Simulation summary

## V_O with added F near the a-HfO2/a-In3GaZn2O8 interface, 0.5 Å into the amorphous In3GaZn2O8 from interface 2
r²SCAN results
remark: one site in one model; the defect moves or rebonds away from this site; a lower structure may be missing; not checked against measurements
binding energy (positive if bound) relative to interstitial F 5.4 Å into the amorphous In3GaZn2O8, Fermi level at the VBM of amorphous In3GaZn2O8: 1.34 eV